{"compound": "Si dangling bond with three Si back-bonds near the SiO2/Si0.75Ge0.25(001) interface, the Si0.75Ge0.25 strained to Si", "system": "0.8 Å into the Si0.75Ge0.25 from interface 2, total charge +1, reaction: Si-H + H on an anion → bare Si + H2", "method": "r2SCAN", "remark": "one path at one site in one model; the H2 is bound to the site; the same calculation in HSE06 missed its lab check", "E_TS relative to isolated DB⁰ + H2(g) + h⁺ at the Si0.75Ge0.25 VBM [eV]": 0.84, "energy of the final state with respect to the bare neutral dangling bond, a free H2 molecule and a hole at the Si0.75Ge0.25 valence band maximum [eV]": 0.61}